Computed values

Task: estimate the LDA result for monoclinic ordered Ge₀.₅Si₀.₅O₂ [Pc, #7] (-1.5% biaxial strain in the (001) plane).
Answer: hole conductivity effective mass (directional harmonic mean) 3.617 m₀, energy difference ΔE with respect to the unstrained lattice 1.547 meV/atom and average in-plane stress (σxx + σyy)/2 (tensile > 0) -0.789 GPa

Q: What does SevenNet-0 (machine-learned potential) give for Ti3Ta3C4Si2 [P3m1]?
A: The shear modulus (VRH average) is 84.74 GPa, the isotropic Young's modulus in the Voigt–Reuss–Hill (VRH) scheme is 223.5 GPa, the stiffness matrix element C11 is 305.1 GPa, the stiffness matrix element C12 is 142.4 GPa, the stiffness matrix element C13 is 166.8 GPa and the stiffness matrix element C33 is 288.4 GPa.